DFT results

r2SCAN+rVV10 run on CrGeTe6 (C2/m, monoclinic) finished: ⟨V_Bader⟩(Cr) = 12.4 Å3, ⟨V_Bader⟩(Ge) = 19.3 Å3, ⟨V_Bader⟩(Te) = 34.3 Å3